Simulation summary

orthorhombic PtSi (001) surface, 14.9 Å thick film by DFT-PBE => average nearest-neighbor distance ⟨d_NN⟩ 2.425 angstrom, film thickness t from the outermost nuclear positions 13.98 angstrom, shortest interatomic contact 2.377 angstrom
HfSi, (100)-oriented slab, ≈14 Å thick, Hf → Ti substitution at the outermost Hf sites by DFT-PBE => average nearest-neighbor distance ⟨d_NN⟩ 2.558 angstrom, vertical distance between the top and bottom atoms 11.79 angstrom, substituent–host nearest-neighbor distance in the film 2.507 angstrom
TiS₃ (P2₁/m, No. 11), nanosheet, 1 monolayer by PBE+D3(BJ) => average nearest-neighbor distance ⟨d_NN⟩ 2.247 angstrom, vertical distance between the top and bottom atoms 5.671 angstrom, a-axis length 3.376 angstrom, b 4.918 angstrom
HfZr₂S₆ (112̄0) surface (P3̄m1, No. 164), 7.0 Å thick film by DFT (LDA) => average nearest-neighbor distance ⟨d_NN⟩ 2.447 angstrom, film thickness t from the outermost nuclear positions 6.499 angstrom, shortest interatomic contact 2.404 angstrom
ScVSn₂ (100) surface (Pmn2₁, No. 31), 4.2 Å thick film by DFT-PBEsol => average nearest-neighbor distance ⟨d_NN⟩ 2.838 angstrom, film thickness t from the outermost nuclear positions 2.693 angstrom, shortest interatomic contact 2.804 angstrom
MgSnSSe (112̄0) surface (R3m, No. 160), 7.8 Å thick film by DFT (LDA) => average nearest-neighbor distance ⟨d_NN⟩ 2.510 angstrom, film thickness t from the outermost nuclear positions 6.465 angstrom, shortest interatomic contact 2.436 angstrom
TiTaSi₄ (001) surface (P2/c, No. 13), 6.2 Å thick film by DFT-PBEsol => average nearest-neighbor distance ⟨d_NN⟩ 2.454 angstrom, film thickness t from the outermost nuclear positions 5.521 angstrom, shortest interatomic contact 2.388 angstrom
Be₃Cu (001) surface (C2/m, No. 12), 6.4 Å thick film by DFT (LDA) => average nearest-neighbor distance ⟨d_NN⟩ 2.136 angstrom, film thickness t from the outermost nuclear positions 5.217 angstrom, shortest interatomic contact 2.092 angstrom